Simulation summary

[RPBE on r²SCAN geometries] OsAl [Pm-3m, No. 221], silicon diffusing by the vacancy mechanism, substitutional on the Al site, paired with V_Al (remark: not checked against measurements; an upper bound; activation energies built on it missed their lab check): migration barrier (in all three dimensions) = 3.44 eV, top of the highest hop in which the guest moves (above the lowest guest-vacancy pair) = 3.00 eV
[optB86b-vdW on r²SCAN geometries] Ni2Si [Pnma, No. 62], tin diffusing by the vacancy mechanism, substitutional on the Ni site, paired with a Ni vacancy, b < a < c setting (remark: not checked against measurements; an upper bound; activation energies built on it missed their lab check): migration barrier (along [010]) = 1.35 eV, upper bound on the migration barrier (within the (001) plane) = 1.42 eV, upper bound on the migration barrier (in all three dimensions) = 1.49 eV, top of the highest hop in which the guest moves (above the lowest guest-vacancy pair) = 0.99 eV
[RPBE on r²SCAN geometries] NiSi2 [Fm-3m, No. 225], migration of the silicon vacancy, host-atom diffusion (remark: not checked against measurements; an upper bound; activation energies built on it missed their lab check): migration barrier (in all three dimensions) = 1.20 eV
[PBEsol on r²SCAN geometries] Mo2C [Pbcn], Ir migration by the interstitial mechanism, axes a < c < b (remark: not checked against measurements; a lower, disordered structure isn't counted): migration barrier (along [001]) = 0.72 eV, migration barrier (in all three dimensions) = 1.65 eV, solution energy at the highest saddle (against bulk Ir) = 6.42 eV
[DFT (r2SCAN)] ZrB2 [P6/mmm, No. 191], niobium diffusing by the vacancy mechanism, substitutional on the Zr site, paired with V_Zr (remark: not checked against measurements; activation energies built on it missed their lab check): migration barrier (within the (001) plane) = 6.67 eV, upper bound on the migration barrier (in all three dimensions) = 8.36 eV, top of the highest hop in which the guest moves (above the lowest guest-vacancy pair) = 6.67 eV
[DFT (r2SCAN)] diffusion of the pair of substitutional Ge and a vacancy on Si sites in bulk C11b WSi2 (remark: not checked against measurements): migration barrier = 0.82 eV
[DFT (r2SCAN)] diffusion of the interstitial C along the coincidence interface of C54 TiSi2(001) with Ta-terminated WC-type TaN(0001), matched at 7:19 surface cells, rotated by 4.2°, TaN strained by -1.2% and -1.8%, with a the shortest axis and c the longest (remark: this method missed its lab check; an idealized interface; the host has moments that may be an artifact; not relaxed in its magnetic state): migration barrier (along [110]) = 1.88 eV, migration barrier (in the plane, perpendicular to [110]) = 1.88 eV, migration barrier in the easiest direction minus the bulk's = 0.90 eV, migration barrier in the easiest direction minus the bulk's, plus the segregation energy = -1.28 eV
[PBEsol on r²SCAN geometries] W2C [P-31m, No. 162], potassium diffusing by the vacancy mechanism, substitutional on the W site, paired with V_W (remark: not checked against measurements; activation energies built on it missed their lab check): migration barrier (in all three dimensions) = 4.84 eV, top of the highest hop in which the guest moves (above the lowest guest-vacancy pair) = 4.84 eV
[RPBE on r²SCAN geometries] Ta4N5 [I4/m, No. 87], rhodium hopping between interstitial positions (remark: not checked against measurements): migration barrier (along [001]) = 4.09 eV, upper bound on the migration barrier (in all three dimensions) = 4.18 eV, solution energy at the highest saddle (against bulk Rh) = 7.20 eV
[DFT (r2SCAN)] diffusion of the pair of substitutional Al and a vacancy on Ti sites along the (011) twin boundary in C54 TiSi2, a, b, c in order of increasing length (remark: not checked against measurements; a path might leave an antisite behind): migration barrier (along [100]) = 4.03 eV, migration barrier in the easiest direction minus the bulk's = -0.91 eV, migration barrier in the easiest direction minus the bulk's, plus the segregation energy = -1.92 eV
[RPBE on r²SCAN geometries] HfC [Fm-3m, No. 225], platinum diffusing by the vacancy mechanism, substitutional on the C site, paired with V_C (remark: not checked against measurements; activation energies built on it missed their lab check): migration barrier (in all three dimensions) = 3.69 eV, top of the highest hop in which the guest moves (above the lowest guest-vacancy pair) = 1.93 eV
[RPBE] diffusion of the N vacancy along the Σ3 (111)[1-10] symmetric tilt grain boundary in rock-salt TiN (remark: not checked against measurements): migration barrier (along [1-10]) = 2.81 eV, migration barrier (along [11-2]) = 2.81 eV, migration barrier in the easiest direction minus the bulk's = -0.52 eV, migration barrier in the easiest direction minus the bulk's, plus the segregation energy = -0.58 eV
[optB86b-vdW on r²SCAN geometries] Nb2N [P-31m, No. 162], magnesium diffusing by the vacancy mechanism, substitutional on the Nb site, paired with V_Nb (remark: not checked against measurements; activation energies built on it missed their lab check): migration barrier (within the (001) plane) = 3.21 eV, upper bound on the migration barrier (in all three dimensions) = 3.64 eV, top of the highest hop in which the guest moves (above the lowest guest-vacancy pair) = 1.47 eV
[DFT (r2SCAN)] TiC [Fm-3m, No. 225], sodium diffusing by the vacancy mechanism, substitutional on the Ti site, paired with V_Ti (remark: not checked against measurements; a lower path may be missing; activation energies built on it missed their lab check): migration barrier (in all three dimensions) = 4.72 eV, top of the highest hop in which the guest moves (above the lowest guest-vacancy pair) = 4.72 eV
[DFT (r2SCAN)] C-type Sc2O3, argon hopping between interstitial positions, path: the lowest for long-range travel, charge 0 (remark: not checked against measurements): migration barrier = 2.74 eV, migration volume (positive if pressure raises the barrier) = 1.3 Å³, slope of the migration barrier with tensile biaxial strain in the (001) plane (minimum over orientations) = -96 meV/%, slope of the migration barrier with tensile biaxial strain in the (001) plane (maximum over orientations) = 88 meV/%, slope of the migration barrier with tensile strain under uniaxial stress along [110] (minimum over orientations) = -82 meV/%, slope of the migration barrier with tensile strain under uniaxial stress along [110] (maximum over orientations) = 101 meV/%
[RPBE] diffusion of the pair of substitutional S and a vacancy on Si sites along the coincidence interface of Si-terminated CoSi2(111) with β-Si3N4(0001), 4:1 coincidence cell, rotation angle 0°, Si3N4 strained by -1.2% and -1.2% (remark: the same calculation in r2SCAN missed its lab check; an idealized interface; depends on the coverage, as the cell is narrow): migration barrier (along [-101]) = 1.72 eV, migration barrier (along [1-21]) = 1.72 eV, migration barrier in the easiest direction minus the bulk's = -0.01 eV, migration barrier in the easiest direction minus the bulk's, plus the segregation energy = -0.54 eV
[PBEsol on r²SCAN geometries] Pd2Si [P-62m, No. 189], cobalt hopping between interstitial positions (remark: not checked against measurements; the whole cell distorts, so it may depend on the cell's size): migration barrier (in all three dimensions) = 1.87 eV, solution energy at the highest saddle (against bulk Co) = 3.12 eV
[DFT (r2SCAN)] TiSi [Pnma, No. 62], chromium hopping between interstitial positions, lattice constants b < c < a (remark: not checked against measurements): migration barrier (along [010]) = 0.85 eV, migration barrier (in all three dimensions) = 1.28 eV, solution energy at the highest saddle (against bulk Cr) = 5.15 eV
[optB86b-vdW on r²SCAN geometries] RuAl [Pm-3m], Nb migration by the vacancy mechanism, on Al's site, paired with a vacancy of Al (remark: not checked against measurements; activation energies built on it missed their lab check): migration barrier (in all three dimensions) = 3.53 eV, top of the highest hop in which the guest moves (above the lowest guest-vacancy pair) = 3.53 eV
[optB86b-vdW on r²SCAN geometries] RhAl [Pm-3m, No. 221], manganese diffusing by the vacancy mechanism, substitutional on the Al site, paired with V_Al (remark: not checked against measurements; activation energies built on it missed their lab check): migration barrier (in all three dimensions) = 2.54 eV, top of the highest hop in which the guest moves (above the lowest guest-vacancy pair) = 2.54 eV
[PBEsol on r²SCAN geometries] TiAlN2 [I41/amd], Ir migration by the interstitial mechanism, an ordered alloy (remark: not checked against measurements): migration barrier (along [100]) = 2.00 eV, migration barrier (in all three dimensions) = 2.12 eV, solution energy at the highest saddle (against bulk Ir) = 11.39 eV
[hybrid DFT (HSE06)] cubic BAs [F-43m], Pd migration by the interstitial mechanism, path: the lowest for long-range travel, charge 0 (remark: not checked against measurements): migration barrier = 1.08 eV, migration volume (positive if pressure raises the barrier) = -0.7 Å³, slope of the migration barrier with tensile biaxial strain in the (001) plane = 9 meV/%, slope of the migration barrier with tensile strain under uniaxial stress along [110] (minimum over orientations) = -16 meV/%, slope of the migration barrier with tensile strain under uniaxial stress along [110] (maximum over orientations) = 25 meV/%
[PBEsol on r²SCAN geometries] Mo2N [I4_1/amd, No. 141], sodium hopping between interstitial positions (remark: not checked against measurements; the host's order may not be its lowest; the perfect host can distort, which makes this less sure): migration barrier (in all three dimensions) = 0.58 eV, solution energy at the highest saddle (against bulk Na) = 7.23 eV
[hybrid DFT (HSE06)] wurtzite BeO [P6_3mc, No. 186], palladium hopping between interstitial positions, path: the lowest for long-range travel within one plane, charge 0 (remark: not checked against measurements): migration barrier = 0.58 eV, migration volume (positive if pressure raises the barrier) = 1.5 Å³, slope of the migration barrier with tensile biaxial strain in the (001) plane = -22 meV/%, slope of the migration barrier with tensile strain under uniaxial stress along [100] (minimum over orientations) = -47 meV/%, slope of the migration barrier with tensile strain under uniaxial stress along [100] (maximum over orientations) = 51 meV/%
[DFT (PBEsol)] argutite (GeO2), bromine hopping between interstitial positions, path: the lowest for long-range travel, charge -1 (remark: not checked against measurements): migration barrier = 0.80 eV
[RPBE on r²SCAN geometries] ScAl [Pm-3m, No. 221], iron diffusing by the vacancy mechanism, substitutional on the Al site, paired with V_Al (remark: not checked against measurements; the whole cell distorts, so it may depend on the cell's size; an upper bound; activation energies built on it missed their lab check): migration barrier (in all three dimensions) = 2.49 eV, top of the highest hop in which the guest moves (above the lowest guest-vacancy pair) = 1.96 eV
[RPBE] diffusion of the pair of substitutional S and a vacancy on Si sites along the coincidence interface of tetragonal MoSi2(110) with TiN(001), 6:12 coincidence cell, rotation angle 1.7°, TiN strained by 2.7% and -3.8% (remark: the same calculation in r2SCAN missed its lab check; an idealized interface): migration barrier (along [-111]) = 1.46 eV, migration barrier (in the plane, perpendicular to [-111]) = 1.46 eV, migration barrier in the easiest direction minus the bulk's = 0.42 eV, migration barrier in the easiest direction minus the bulk's, plus the segregation energy = -1.59 eV
[RPBE on r²SCAN geometries] TaB2 [P6/mmm, No. 191], indium hopping between interstitial positions (remark: not checked against measurements): migration barrier (within the (001) plane) = 2.10 eV, upper bound on the migration barrier (in all three dimensions) = 5.01 eV, solution energy at the highest saddle (against bulk In) = 14.36 eV, energy of the true interstitial above the lowest form, where it takes a host atom's site = 0.39 eV, migration barrier as a true interstitial, never resting on a host atom's site = 4.60 eV
[optB86b-vdW on r²SCAN geometries] W [Pm-3n], Os migration by the vacancy mechanism, on W's site, paired with a vacancy of W (remark: not checked against measurements): migration barrier (in all three dimensions) = 3.35 eV, top of the highest hop in which the guest moves (above the lowest guest-vacancy pair) = 3.35 eV, solute-vacancy binding energy (positive if they attract) = 0.20 eV
[DFT (r2SCAN)] ZrSiO4 [I4_1/amd, No. 141], aluminum hopping between interstitial positions, path: the lowest for long-range travel along one line, charge +3 (remark: not checked against measurements): migration barrier = 0.49 eV, migration volume (positive if pressure raises the barrier) = 2.7 Å³, slope of the migration barrier with tensile biaxial strain in the (001) plane = -78 meV/%, slope of the migration barrier with tensile strain under uniaxial stress along [100] = -37 meV/%
[DFT (r2SCAN)] alpha-CaF2, sulfur hopping between interstitial positions, path: the lowest for long-range travel, charge +2 (remark: not checked against measurements): migration barrier = 1.21 eV
[DFT (r2SCAN)] rhombohedral perovskite LaAlO3, gallium hopping between interstitial positions, path: the lowest for long-range travel, charge +1 (remark: not checked against measurements): migration barrier = 1.05 eV